We ran r2SCAN+rVV10 on P$_2$O$_2$Cl$_2$F$_2$ in No. 11 and found that its net magnetization is 0.00 μB/atom. We ran DFT (r2SCAN) on K$_2$CoTe$_2$ in No. 72 and found that its net magnetization is 0.00 μB/atom. When LuH$_2$(BH$_4$) in No. 50 is calculated with r2SCAN+D4, the net magnetization is 0.00 μB/atom. We ran DFT (r2SCAN) on Ba$_3$In$_2$UO$_9$ in No. 164 and found that its net magnetization is 0.00 μB/atom.